First-principles data

the aqueous reaction CH3C(O)OOH + SiF3(Si(SiH3)3) → CH3COOH + SiF3(OSi(SiH3)3), undissociated molecules at 1 mol/L in pure water, no explicit solvent / LC-ωPBE-D3(BJ)/SMD//B3LYP-D4 (remark: checked against only a few measurements) / free-energy change ΔG from reactants to products at 25 °C: -491.9 kJ/mol
the aqueous reaction HOCl + GeH2(SiH3)2 → HCl + GeH2(SiH3)(OSiH3), undissociated molecules at 1 mol/L in pure water, no explicit solvent / ωB97M-V/SMD//B3LYP-D4 (remark: checked against only a few measurements) / free-energy change ΔG from reactants to products at 25 °C: -333.6 kJ/mol / ΔE_rxn (electronic): -338.0 kJ/mol
exchange reaction Si(OSiH₃)₃(OP(O)(OH)₂) + H₂O → Si(OH)(OSiH₃)₂(OP(O)(OH)₂) + SiH₃(OH) in aqueous medium, undissociated molecules at 1 mol/L in pure water, no explicit solvent / ωB97M-V/C-PCM//B3LYP-D4 (remark: checked against only a few measurements) / free-energy change ΔG from reactants to products at 25 °C: 1.4 kJ/mol
formation of GeF(OH)₃ and Ge(OH)₄ from HF and Ge(OH)₃(OGe(OH)₃) in an aqueous medium, undissociated molecules at 1 mol/L in pure water, no explicit solvent / r2SCAN-D4/SMD//B3LYP-D4 (remark: checked against only a few measurements; the continuum hydrates HF too weakly) / free-energy change ΔG from reactants to products at 25 °C: -31.4 kJ/mol
aqueous-phase reaction between HF and Ge(OH)₃(GeH₃) forming GeH₄ and GeF(OH)₃, undissociated molecules at 1 mol/L in pure water, no explicit solvent / ωB97M-V/C-PCM//B3LYP-D4 (remark: checked against only a few measurements) / free-energy change ΔG from reactants to products at 25 °C: -37.9 kJ/mol
reaction of [Si(OH)₃(BH₃)]⁻ with CH₃C(O)OOH in water to give [Si(OH)₃(OBH₃)]⁻ and CH₃COOH, undissociated molecules at 1 mol/L in pure water, no explicit solvent / PBE0-D3(BJ)/SMD//B3LYP-D4 (remark: checked against only a few measurements) / free-energy change ΔG from reactants to products at 25 °C: -468.8 kJ/mol
aqueous reaction H3PO4 + H8O6Si4 (SMILES O[Si]1(O)O[SiH2]O[SiH2]O[SiH2]O1) → Si(OH)2(OP(O)(OH)2)(OSiH2OSiH2OSiH2OH), undissociated molecules at 1 mol/L in pure water, no explicit solvent / DLPNO-CCSD(T)/CBS//B3LYP-D4 plus ωB97M-V/SMD solvation (remark: checked against only a few measurements) / free-energy change ΔG from reactants to products at 25 °C: 27.4 kJ/mol
aqueous reaction H3PO4 + [Si(O)(OH)2(OSiH3)]⁻ → [Si(O)(OH)2(OP(O)(OH)2)]⁻ + SiH3(OH), undissociated molecules at 1 mol/L in pure water, no explicit solvent / DLPNO-CCSD(T)/CBS//B3LYP-D4 plus ωB97M-V/SMD solvation (remark: checked against only a few measurements) / free-energy change ΔG from reactants to products at 25 °C: -72.9 kJ/mol
aqueous-phase reaction between HF and SiCl(SiH₃)₃ forming HCl and SiF(SiH₃)₃, undissociated molecules at 1 mol/L in pure water, no explicit solvent / DLPNO-CCSD(T)/CBS//B3LYP-D4 plus ωB97M-V/SMD solvation (remark: checked against only a few measurements; the continuum hydrates HF too weakly) / free-energy change ΔG from reactants to products at 25 °C: -6.7 kJ/mol
aqueous reaction HF + H8Si4 (SMILES [SiH2]1[SiH2][SiH2][SiH2]1) → SiH2F(SiH2SiH2SiH3), undissociated molecules at 1 mol/L in pure water, no explicit solvent / PBE0-D3(BJ)/SMD//B3LYP-D4 (remark: checked against only a few measurements; the continuum hydrates HF too weakly) / free-energy change ΔG from reactants to products at 25 °C: -109.4 kJ/mol
aqueous-phase reaction between SiF₂(GeH₃)₂ and H₂O forming SiF₂(OH)(GeH₃) and GeH₄, undissociated molecules at 1 mol/L in pure water, no explicit solvent / DLPNO-CCSD(T)/CBS//B3LYP-D4 plus ωB97M-V/SMD solvation (remark: checked against only a few measurements) / free-energy change ΔG from reactants to products at 25 °C: -110.0 kJ/mol
the aqueous reaction Si(NH2)3(N(SiH3)2) + H2SO4 → Si(NH2)3(OS(O)2(OH)) + SiH3(NHSiH3), undissociated molecules at 1 mol/L in pure water, no explicit solvent / ωB97M-V/C-PCM//B3LYP-D4 (remark: checked against only a few measurements) / free-energy change ΔG from reactants to products at 25 °C: -108.7 kJ/mol
the aqueous reaction SiF2(GeH3)2 + H2O2 → SiF2(GeH3)(OGeH3) + H2O, undissociated molecules at 1 mol/L in pure water, no explicit solvent / ωB97M-V/C-PCM//B3LYP-D4 (remark: checked against only a few measurements) / free-energy change ΔG from reactants to products at 25 °C: -474.6 kJ/mol
reaction between CH₃COOH and Si(OH)(OSiH₃)₃ in aqueous solution giving Si(OH)(OSiH₃)₂(OC(O)(CH₃)) and SiH₃(OH), undissociated molecules at 1 mol/L in pure water, no explicit solvent / DLPNO-CCSD(T)/CBS//B3LYP-D4 plus ωB97M-V/SMD solvation (remark: checked against only a few measurements) / free-energy change ΔG from reactants to products at 25 °C: 27.7 kJ/mol
reaction of [BF₂(OH)₂]⁻ with HF in water to give [BF₃(OH)]⁻ and H₂O, undissociated molecules at 1 mol/L in pure water, no explicit solvent / LC-ωPBE-D3(BJ)/SMD//B3LYP-D4 (remark: ωB97M-V favors borates' fluorination far too much, to judge by measurements; the continuum hydrates HF too weakly) / free-energy change ΔG from reactants to products at 25 °C: -50.6 kJ/mol
aqueous-phase reaction between H₂O₂ and SiH(OH)(PH₂)(SiH₃) forming H₂O and Si(OH)₂(PH₂)(SiH₃), undissociated molecules at 1 mol/L in pure water, no explicit solvent / ωB97M-V/C-PCM//B3LYP-D4 (remark: checked against only a few measurements) / free-energy change ΔG from reactants to products at 25 °C: -434.2 kJ/mol
aqueous-phase reaction between HF and Ge(OH)₃(SiH₃) forming GeF(OH)₃ and SiH₄, undissociated molecules at 1 mol/L in pure water, no explicit solvent / PBE0-D3(BJ)/SMD//B3LYP-D4 (remark: checked against only a few measurements; the continuum hydrates HF too weakly) / free-energy change ΔG from reactants to products at 25 °C: -39.1 kJ/mol
aqueous reaction H3PO4 + [SiF3(OB(OH)3)]⁻ → SiF3(OP(O)(OH)2) + [B(OH)4]⁻, undissociated molecules at 1 mol/L in pure water, no explicit solvent / ωB97M-V/C-PCM//B3LYP-D4 (remark: checked against only a few measurements) / free-energy change ΔG from reactants to products at 25 °C: 62.0 kJ/mol
the aqueous reaction HF + Si(OH)(CH2SiH3)3 → SiH3(CH3) + SiF(OH)(CH2SiH3)2, undissociated molecules at 1 mol/L in pure water, no explicit solvent / ωB97M-V/SMD//B3LYP-D4 (remark: checked against only a few measurements; the continuum hydrates HF too weakly) / free-energy change ΔG from reactants to products at 25 °C: -137.7 kJ/mol / ΔE_rxn (electronic): -129.4 kJ/mol
aqueous-phase reaction between HF and SiH₂F₂ forming SiHF₃ and H₂, undissociated molecules at 1 mol/L in pure water, no explicit solvent / LC-ωPBE-D3(BJ)/SMD//B3LYP-D4 (remark: checked against only a few measurements; the continuum hydrates HF too weakly) / free-energy change ΔG from reactants to products at 25 °C: -111.1 kJ/mol
aqueous-phase reaction between NH₃ and SiH₂(GeH₃)₂ forming SiH₂(NH₂)(GeH₃) and GeH₄, undissociated molecules at 1 mol/L in pure water, no explicit solvent / ωB97M-V/C-PCM//B3LYP-D4 (remark: checked against only a few measurements) / free-energy change ΔG from reactants to products at 25 °C: -20.1 kJ/mol
aqueous reaction Si(CH3)2(OCH2CH3)(CH2OC(O)(C(CH3)(=CH2))) + H2O → Si(OH)(CH3)2(CH2OC(O)(C(CH3)(=CH2))) + CH3CH2OH, undissociated molecules at 1 mol/L in pure water, no explicit solvent / ωB97M-V/C-PCM//B3LYP-D4 (remark: checked against only a few measurements) / free-energy change ΔG from reactants to products at 25 °C: -12.3 kJ/mol
the aqueous reaction CH3C(O)OOH + GeF2(SiH3)2 → CH3COOH + GeF2(SiH3)(OSiH3), undissociated molecules at 1 mol/L in pure water, no explicit solvent / LC-ωPBE-D3(BJ)/SMD//B3LYP-D4 (remark: checked against only a few measurements) / free-energy change ΔG from reactants to products at 25 °C: -447.9 kJ/mol
aqueous-phase reaction between H₂O₂ and Si(GeH₃)₃(SiH₂OH) forming H₂O and Si(GeH₃)₃(OSiH₂OH), undissociated molecules at 1 mol/L in pure water, no explicit solvent / ωB97M-V/SMD//B3LYP-D4 (remark: checked against only a few measurements) / free-energy change ΔG from reactants to products at 25 °C: -503.6 kJ/mol / ΔE_rxn (electronic): -519.6 kJ/mol